{"formula": "bare Ru(0001) surface relative to the AlN(0001) surface with NH2 on three quarters of its outermost Al atoms and NH3 on the remainder", "case": "initial uptake of bis(ethylcyclopentadienyl)ruthenium after the inhibitor aniline (100 Pa; a full layer wherever it stays), precursor partial pressure 10 Pa", "xc": "transition-state theory on optB88-vdW//r2SCAN+rVV10 (no better than guessing on published processes)", "remark": "r2SCAN+rVV10 missed its lab check on sticking probabilities; first steps on ideal surfaces, not a film's selectivity; this approach missed its lab check on selectivity; uptake on AlN may be too low; uptake on Ru(0001) may be too high", "log10 of the uptake rate on Ru(0001) over that on AlN (150 °C)": 32.4, "log10 of the uptake rate on Ru(0001) over that on AlN (250 °C)": 27.1, "log10 of the uptake rate on Ru(0001) over that on AlN (350 °C)": 23.4}